Q: What does MACE-MPA-0 (machine-learned potential) give for orthorhombic ordered MoAs0.5P0.5 (Pmc2_1)?
A: The transverse elastic wave velocity in the polycrystal is 3.751 km/s and the ΘD (elastic) is 500.0 K.

Task: estimate the HISS+SOC result for the (11-20) surface of PtB (P-3m1) (4.6 Å film) (remark: doubtful: it includes the strain energy of another functional's geometry).
Answer: surface energy γ 2.08 J/m2

Task: estimate the r2SCAN meta-GGA result for the (110) face of tetragonal MgHf2Ir3 (P4/mmm) (thickness t = 8.9 Å).
Answer: surface energy γ 1.94 J/m2

Task: estimate the HSE06 hybrid DFT result for a substitutional potassium impurity at the strontium site (next to 4 Rh and 4 Si) in tetragonal Sr2Rh2GeSi (P4mm) (1-in-8 replacement).
Answer: substitutional energy 1.31 eV

Task: estimate the mBEEF result for L10 PdHg.
Answer: electronic density of states near the Fermi level (within about 0.4 eV) 0.282 states/eV per atom

Q: What does r²SCAN+D3(BJ) give for the (100) surface of BaAgCuSb2 (P4/nmm) (7.1 Å film)?
A: The electronic density of states near the Fermi level (within about 0.2 eV) is 0.416 states/eV per atom.

Q: What does GGA-PBEsol give for Ta substituting for Mo in V2MoAl (P42/mmc) (1 in 8)?
A: The electronic density of states near the Fermi level (within about 0.4 eV) is 1.214 states/eV per atom.

Task: estimate the PET-OMat-S (machine-learned potential) result for Ni substituting for Pd (site 4 of 4) in TaPd3 (P21/m) (1 in 24).
Answer: substitutional energy 0.42 eV

Task: estimate the vdW-DF result for In2Ga3P3S3 (Pmm2).
Answer: E_f -0.55 eV atom⁻¹

Q: What does r2SCAN meta-GGA give for monoclinic NiPdPt6Ge4 (Pm)?
A: The mean Pd–neighbor distance (11 nearest neighbors) is 2.822 Å and the mean Ni–neighbor distance (11 nearest neighbors) is 2.788 Å.

Task: estimate the PET-MAD-S 1.6 (machine-learned potential) result for a substitutional strontium impurity at the potassium site in rhombohedral KInH (R-3m) (1-in-8 replacement).
Answer: substitutional energy -0.29 eV

Q: What does r²SCAN+rVV10 give for a substitutional nickel impurity at the rhodium site in a sheet of RhSbS3 (1-in-8 replacement) (remark: doubtful: the moment doesn't fit the electron count, so bands are partly filled on this k-mesh)?
A: The theoretical largest gap near EF is 0.429 eV and the theoretical HOMO-LUMO gap is 0.000 eV.

Task: estimate the DFT-LDA result for Hf2CoN2 (I4/mmm).
Answer: theoretical E_gap 0.00 eV

Task: estimate the HSE12s result for the (010) face of orthorhombic ZrPd2Si2 (Cmc2_1) (thickness t = 11.2 Å).
Answer: electronic density of states near the Fermi level (within about 0.2 eV) 0.378 states/eV per atom

Q: What does GAM give for the (110) surface of Mn3Au4 (I4/mmm) (11.7 Å film) (remark: not the ground state)?
A: The electronic density of states near the Fermi level (within about 0.2 eV) is 0.579 states/eV per atom, the spin polarization near the Fermi level is -44.61 % and the highest spin magnetic moment among all atomic sites is 4.222 Bohr magnetons.

Q: What does GGA-PBEsol give for a neutral niobium vacancy defect (site 4 of 4) in monoclinic Ta2Nb4As3P3 (Cm) (pure-element reservoirs, 36-atom supercell)?
A: The defect formation energy is 4.22 eV.

Q: What does PET-OMAD-S (machine-learned potential) give for the (110) face of tetragonal NbIr8 (I4/mmm) (thickness t = 17.4 Å)?
A: The surface energy γ is 2.79 J/m2.

Q: What does r2SCAN meta-GGA give for ScHf5N5 (P-1)?
A: The lattice parameter a is 4.534 Å, the b-axis length is 5.531 Å and the unit cell dimension c is 6.369 Å.

Q: What does r²SCAN+D3(BJ) give for the (11-20) face of trigonal TaTi2SiC4 (P3m1) (thickness t = 4.9 Å)?
A: The surface energy γ is 2.29 J/m2.

Q: What does vdW-DF-cx give for Au2Ag3 (I4/mmm)?
A: The electronic density of states near the Fermi level (within about 0.4 eV) is 0.246 states/eV per atom.

Task: estimate the HSE12 result for monoclinic MgHfTi2O7 (C2).
Answer: theoretical largest gap near EF 6.142 eV and theoretical HOMO-LUMO gap 6.142 eV

Q: What does r2SCAN meta-GGA give for the (101) face of tetragonal BaPd2Au4 (I4/mmm) (thickness t = 12.9 Å)?
A: The surface energy γ is 1.04 J/m2.

Q: What does r2SCAN meta-GGA give for a neutral selenium vacancy defect (site 5 of 5) in monoclinic NbMo3S3Se5 (Cm) (pure-element reservoirs, 24-atom supercell) (remark: doubtful: it includes the strain energy of another functional's geometry)?
A: The defect formation energy is 2.95 eV.

Q: What does DFT-LDA give for a substitutional molybdenum impurity at the platinum site in tetragonal platinum(II) sulfide (P4_2/mmc) (1-in-16 replacement) (remark: doubtful)?
A: The total spin magnetic moment of the cell is 0.391 Bohr magnetons and the highest spin magnetic moment among all atomic sites is 0.196 Bohr magnetons.